Simulation summary

LDA+SOC predicts that RuIr in P-6m2 has a density of states within about 0.2 eV of the Fermi level of 0.882 states/eV per atom and a mean Fermi velocity of 5.412 10⁵ m/s.

r2SCAN+D3(BJ) predicts that MgZn3Se4 in P-4m2 (remark: doubtful: it includes the strain energy of another functional's geometry) has an energy of formation of -0.97 eV per atom.